{"compound": "Sc2BiS", "space_group": "#62", "method": "r²SCAN", "bulk modulus B0 [GPa]": 77}